| compound | system | method | remark | result |
|---|---|---|---|---|
| fluorinated monoclinic ZrO2(-111), with 18.0 F per nm² | ligand transfer F* + AlCl(CH3)2 → CH3* + AlFCl(CH3), which hands CH3 to a top Zr atom (originally bonded to 5 F and 3 O; already with 2 CH3 in place of as many F), 1.33 nm² cell | r2SCAN+rVV10 | the starting surface has a lower form; the surface is metastable, as it has a lower form | net Bader charge on the reacting Zr atom at the saddle point 2.44 e; net Bader charge on the reacting F atom at the saddle point -0.86 e; net Bader charge on the reacting Al atom at the saddle point 2.44 e; net Bader charge on the reacting C atom at the saddle point -0.44 e |
| β-ZrF4(100) with one extra ZrF4 unit | ligand transfer F* + SOCl2 → Cl* + SOFCl, which hands Cl to the added Zr atom (originally bonded to 6 F), 1.54 nm² cell | r2SCAN+rVV10 | - | net Bader charge on the reacting Zr atom at the saddle point 2.81 e; net Bader charge on the reacting F atom at the saddle point -0.66 e; net Bader charge on the reacting S atom at the saddle point 1.98 e; net Bader charge on the reacting Cl atom at the saddle point -0.61 e |